Simulation summary

Crystal	Symmetry	System	Theory	Remark	Substitution energy E_sub [eV]
MgZnSe2	P3m1	Al substituting for Zn, 1 in 9	DFT (PBE)	-	0.84
Ni₂O₄Si	Fd-3m, No. 227	Ga on the Si site (GaSi), substitution level 1/4	MS2	doubtful: it includes the strain energy of another functional's geometry	3.25
Pb3SnSeTe3	P4/mmm	P substituting for Se, 1 in 4	DFT (PBEsol)	-	1.54
NbMoSe4	P-6m2	S substituting for Se (next to 3 Nb), 1 in 16	DFT (PBE)	doubtful: it includes the strain energy of another functional's geometry	-0.56
InGaP2	P3m1	Si substituting for In (site 1 of 2), 1 in 8	DFT (PBE)	doubtful: it includes the strain energy of another functional's geometry	0.77
HfO₈Ti₂Zr	Pmm2, No. 25	P on the O site (PO) (site 4 of 8), substitution level 1/16	r2SCAN meta-GGA	doubtful: it includes the strain energy of another functional's geometry	8.25
AlN₂Sc	Cm, No. 8	Mg on the Sc site (MgSc) (site 3 of 3), substitution level 1/6	DFT (PBE)	-	3.37
AlGa₂Sb₃	P3m1, No. 156	Zn on the Al site (ZnAl), substitution level 1/4	PBE+D3	doubtful: it includes the strain energy of another functional's geometry	0.47
As₃Ga₄P	R3m, No. 160	Sn on the Ga site (SnGa) (site 4 of 4), -0.5% biaxial strain in the (0001) plane (cubic {111}), 1 in 16 substituted	SevenNet-0+D3(BJ) (machine-learned potential)	-	0.67
MoTe₄W	Cm, No. 8	vanadium on the W site, substitution level 1/6	r2SCAN+rVV10	doubtful: it includes the strain energy of another functional's geometry	-0.62
LuS₄V	I4₁/amd, No. 141	Ti on the vanadium site (Ti_V), substitution level 1/6	r2SCAN meta-GGA	doubtful: it includes the strain energy of another functional's geometry	-0.19
CIn₂O	P3m1, No. 156	N on the O site (NO), substitution level 1/9	r2SCAN meta-GGA	-	2.79
Ge₂Si₅Sn₅	Pmm2, No. 25	Ga on the Si site (GaSi) (site 4 of 5), substitution level 1/10	vdW-DF-cx	doubtful: it includes the strain energy of another functional's geometry	-0.14
CdMg₂O₆Zn₃	P3m1, No. 156	P on the O site (PO) (site 5 of 6), substitution level 1/18	DFT (PBEsol)	doubtful: it includes the strain energy of another functional's geometry	4.34
Te	C2	As substituting for Te (site 2 of 2), under +1.5% of biaxial strain in the (11-20) plane, 1 in 24	SevenNet-0+D3(BJ) (machine-learned potential)	-	0.20
bcc Nb	-	substitutional Ta impurity (TaNb), substitution level 1/32	WC	doubtful: it includes the strain energy of another functional's geometry	0.01